formula & symmetry & functional & remark & energy of mixing from HfTiO4 and ZrTiO4 in the Pmmm structure [meV/atom] \\
\hline
HfZrTi$_{2}$O$_{8}$ & Pmmm & HSE03 & doubtful: it includes the strain energy of another functional's geometry & 0.286 \\